Computed values

Compound; Symmetry; System; Functional; Remark; Result
V_O defect in the interface region of a-Al₂O₃ on a-InGaZnO₄; -; at a depth of 1.2 Å in amorphous Al₂O₃ from interface 1, with 2 Al and 1 Ga nearest neighbors; HISS; "one site in one model; a metastable level in HSE06; includes a wider rearrangement of the stack; not converged with the cell's size; the same calculation in HSE06 missed its lab check"; thermodynamic charge-state transition energy (+1/0) measured from the valence band top of amorphous InGaZnO₄ 2.94 eV
gas-phase reaction SiMe3(SiCl3) → SiMe3 + SiCl3; -; -; a collision-limit estimate on CCSD(T)//PBE0-D3(BJ); not checked against measurements; "upper bound on log10(k∞/s⁻¹) at 200 °C -18.9; upper bound on log10(k∞/s⁻¹) at 300 °C -12.1; upper bound on log10(k∞/s⁻¹) at 400 °C -7.4"
gaseous NbBr3⁺; -; doublet, cation of: niobium tribromide; ωB97X-D3(BJ); -; "ω_harm (mode 1 of 6, numbered by increasing wavenumber) 33 cm-1; ω_harm (mode 2 of 6, numbered by increasing wavenumber) 70 cm-1; ω_harm (mode 3 of 6, numbered by increasing wavenumber) 71 cm-1; ω_harm (mode 4 of 6, numbered by increasing wavenumber) 286 cm-1; ω_harm (mode 5 of 6, numbered by increasing wavenumber) 400 cm-1; ω_harm (mode 6 of 6, numbered by increasing wavenumber) 400 cm-1"
gas-phase reaction Ru(dmbd)(CO)3 → Ru(dmbd)(CO)2 + CO; -; dmbd: 2,3-dimethylbutadiene; a collision-limit estimate on ωB97M-V//PBE0-D3(BJ); not checked against measurements; "upper bound on log10(k∞/s⁻¹) at 200 °C 0.7; upper bound on log10(k∞/s⁻¹) at 300 °C 3.8; upper bound on log10(k∞/s⁻¹) at 400 °C 6.0"
Al₀.₆₇Sc₀.₃₃N with 8.33% cation-site La doping in the layered-hexagonal (h-BN-type) phase, layers held planar; -; -2% biaxial strain relative to the wurtzite phase's (0001) plane, one Al₂₈Sc₁₆La₄N₄₈ SQS cell; r²SCAN; not checked against measurements; "unit-cell dimension a 3.267 Å; cell parameter c 4.890 Å"
adsorbate-free Ir (111) facet; -; "surface Ir atom (bonded to 9 Ir, and to 2 C of the adsorbate; 0.2 Å above the adsorbate-free surface's top heavy atom; one of 2 alike) beside the adsorbed product of the step RuCp2 → Ru(C5H5)* + C5H5*, adsorbed at a surface density of 0.98 × 10¹⁴ per cm²"; r2SCAN+rVV10; the product may have lower forms; "shortest Ir–Ir bond 2.64 Å; maximum bond distance r_max(Ir–Ir) 2.83 Å; shortest Ir(surface)–C(adsorbate) bond length 2.18 Å; maximum Ir–C bond distance to the adsorbate 2.21 Å"
amorphous Al2O3 with 7.2 OH per nm²; -; reaction OH* + EtOH → OEt* + H2O (EtOH = ethanol), 1.11 nm² cell, gas at 10 Pa; transition-state theory on ωB97M-V//r2SCAN+rVV10; "r2SCAN+rVV10 missed its lab check on sticking probabilities; one patch of a glass that a learned potential made; the slab has a lower form"; "Arrhenius activation energy of the surface reaction starting from the adsorbed state at 250 °C 0.95 eV; common logarithm of the forward reaction rate coefficient (per second, from the adsorbed state) at 250 °C 3.6; log kb (base 10, backward reaction, s⁻¹) at 250 °C 9.3; decadic logarithm of the reaction probability per incident molecule at 250 °C -3.3"
monoclinic hafnium oxide; -; interstitial molybdenum atom (Moᵢ), spin-polarized, total moment 0 μB at charge state 0 and 1 μB at charge state -1, not the lowest-energy structure but a metastable one at charge state 0; r²SCAN; this method missed its lab check; "acceptor ionization energy (0/−1) 3.96 eV; acceptor level (0/−1) below Ec 0.62 eV"
fluorinated rutile SnO2(110), with 4.7 terminal F and 4.7 bridging F per nm², after replacing 4.7 O per nm² by 2 F each; -; 1.29 nm² cell; r2SCAN+rVV10; "a rebuilt layer, which a real surface needn't reach; sensitive to the slab's thickness"; vacuum level offset between the modified and unmodified surfaces (modified minus unmodified), referenced to the bulk-like region of the slab 0.69 eV
amorphous In-Ga-Zn oxide (In:Ga:Zn = 1:1:2); -; O atom (bonded to 1 In and 3 Zn at 1.87 to 2.26 Å), defect-free, quenched sample 1; LAK on r2SCAN geometries; "such values missed their lab check; a learned potential made the glass"; electric quadrupole coupling constant C_Q of the O-17 nucleus 1.41 MHz
Ge solute at the Σ5(310)[001] STGB in bcc Mo; -; one impurity atom per 0.78 nm²; RPBE; only its sign in r2SCAN was checked against measurements; ΔW_sep per solute atom (Rice-Wang), as-cleaved solute site, negative for embrittlement -1.47 eV
gas-phase reaction SiCl3N(C(CH3)(NCH(CH3)2))(CH(CH3)2) → CH3CH(CH3)NC(CH3)NC(CH3)CH3 + SiHCl3; -; -; rev-vdW-DF2//PBE0-D3(BJ); not checked against measurements; 298 K enthalpy of reaction 150.1 kJ/mol
uncovered Ru(0001) substrate; -; one impact of a neutral 15 eV Ar atom, normal incidence, aimed 0.1 Å from the center of the widest gap in the top layer, impact parameters 1.46 and 1.58 Å to two top-layer Ru atoms, slab temperature 0 K, depth measured from the topmost host atom (negative above it); r2SCAN molecular dynamics; one trajectory, not a mean; "E_kin of the slab at 56.7 fs 6.57 eV; E_kin of the slab at 76 fs 3.24 eV; E_kin of the slab at 91.2 fs 3.00 eV; E_kin of the slab at 105.4 fs 3.66 eV; E_kin of the slab at 119.4 fs 3.11 eV; E_kin of the slab at 133.4 fs 3.20 eV"
O vacancy in the vicinity of the a-InGaZnO₄/a-SiO₂ interface (model no. 2); -; at a depth of 0.5 Å in amorphous InGaZnO₄ from interface 2; HSE06; "one site in one model; shallow levels aren't counted; the defect moves or rebonds away from this site; a lower structure may be missing"; most stable charge state over the full EF range of the a-InGaZnO₄ bandgap 2 e
underdense amorphous InGaZnO₄ of density 5.24 g/cm³; -; "In atom (with a share of the trapped electrons; neighbours O at 2.17, 2.23, 2.25 and 2.35 Å; nearest metal Ga at 2.70 Å; 1.94 Å from the defect) at an O vacancy (charge 0; the missing O was bonded to 1 In, 1 Ga and 1 Zn; nearest metals Ga at 1.5 Å, In at 1.9 Å, Zn at 3.0 Å, Zn at 3.4 Å and Zn at 3.7 Å)"; r²SCAN; a learned potential made the glass; gain ΔNs in sphere-integrated s-state occupation, referenced to the same atom in the defect-free system 0.10
bare Si(001) slab with the (2×1) reconstruction; -; "band of the twist of SiH2 bonded to C and Ge (mixed with the rock of CH3 bonded to Si; one mode per cell) at the reacting site after the step SiH3CH3(g) → SiH2CH3* + H* (at neighbouring atoms of two dimers in one row (bare Si and bare Ge)), simulation cell of 2.4 nm²"; GGA-PBEsol; the product may have lower forms; vibrational frequency in the harmonic approximation 573 cm-1
bare (111) face of copper; -; reaction SiMe3(NMe2) → SiMe3* + NMe2* (SiMe3(NMe2) = (dimethylamino)trimethylsilane), 10 Pa gas pressure, 0.88 nm² cell; transition-state theory on rev-vdW-DF2//r2SCAN+rVV10; "this method missed its lab check on sticking probabilities; with estimated vibrations"; common logarithm of the forward reaction rate coefficient (per second, from the adsorbed state) at 250 °C -3.6
F-loss channel forming SnF(OH)₂⁻ in DEA to gaseous SnF₂(OH)₂; -; -; ωB97M-V//ωB97X-D3(BJ); not checked against measurements; thermochemical onset at 0 K 1.35 eV
2H-molybdenum diselenide; P6₃/mmc, hexagonal; chromium-on-molybdenum substitution (Cr_Mo); DD-RSH-CAM; -; "nearest-neighbor Cr-Se distance (charge state 0) 2.49 Å; chromium displacement from the lattice site in the 0 charge state 0.01 Å; nearest-neighbor Cr-Se distance (charge state -1) 2.49 Å; chromium displacement from the lattice site in the -1 charge state 0.09 Å"
a shorted capacitor of polar (Pca21) Hf0.5Zr0.5O2 (001) between O-ended IrO2(100) electrodes; -; 8 cation planes thick, ordered alloy, rutile IrO2 strained to fit the film, abrupt single-domain model, polarization counted from cubic fluorite, at the interface that the polarization points away from; r2SCAN+rVV10; "not checked against measurements; the film became distorted at an interface; the film reconstructed here"; "number of contacts from film Hf to electrode Ir, normalized by interface area 6.3 per nm²; minimum d(Hf–Ir) across the interface (film Hf, electrode Ir) 3.04 Å; average Hf(film)–Ir(electrode) contact distance 3.22 Å"
Ruddlesden-Popper-type Sr₄Ti₃O₁₀; -; (001) film at +0.5% biaxial strain, space group Cmce; LDA; "not checked against measurements; its symmetry isn't settled"; "strain energy E_strain relative to the zero-stress cell 10.5 meV per formula unit; average biaxial stress (+ tensile, − compressive) 1.6 GPa"
amorphous SiO₂ bearing 4.1 Si-CH₃ per nm², with adsorbed BF₃; -; molecular adsorbate, areal density 0.69 nm⁻²; rev-vdW-DF2//r2SCAN+rVV10; "not checked against measurements; one small patch, and a learned potential made the glass; at best metastable, as a reacted form is lower in r2SCAN+rVV10"; E_ads (negative for stable adsorption) -0.30 eV
β-silicon nitride; P6₃/m, hexagonal; oxygen–oxygen complex (Oᵢ–Oᵢ), charge 0, C1 symmetry, atom: the defect's O with the longer distance to its nearest Si, with 2 Si as neighbours; r²SCAN; further local modes may be missing; "on-site force constant along the stiffest axis (all other atoms fixed) 49.9 eV/Å²; self-force constant along the middle principal axis with the rest of the lattice frozen 17.0 eV/Å²; smallest eigenvalue of the on-site force-constant matrix with all other atoms held fixed 10.3 eV/Å²"
organosilicate glass (SiCOH) with CH2 as a quarter of its bridges (modelled as Si32C16O48H32); -; one H2O molecule, at one cell's bottleneck, in a ring of 8 Si, 2 C and 6 O atoms, centred 1.51 Å from the nearest atom of the undisturbed glass, closest contact H to O 1.78 Å, at the transition state; r2SCAN+rVV10; the glass is a bond-switching model; "7th highest harmonic frequency of the guest (host atoms fixed) 200 cm-1; 8th highest harmonic frequency of the guest (host atoms fixed) 150 cm-1"